Computed values

compound, symmetry, case, functional, remark, work function [eV]
SiWN2(11-20) slab, P3m1, 7.2 Å slab, PBE, -, 4.7
NiRu(110) slab, P4/mmm, 10.9 Å slab, vdW-DF-cx, -, 5.1
LiGa3(111) slab, Pm-3m, 9.3 Å slab, vdW-DF-cx, -, 3.9
AgCu2Al3(110) slab, P2/m, 4.8 Å slab, LDA, doubtful, 4.7
CrCo, -, "thin (110)-oriented layer, ~9 Å thick ({100} of the parent cubic lattice), outermost Cr replaced by Nb", PBEsol, -, 4.3
Ta3Ge4Si2(001) slab, C2, 13.4 Å slab, PBEsol, -, 4.4
WHfO4(100) slab, Pmmm, 7.6 Å slab, r²SCAN, -, 3.5
CoPtSi2, -, "thin (010)-oriented layer, thickness: approx. 12 Å, indexing: ordered cell, substitution: Pd for outermost Pt", PBEsol, -, 4.5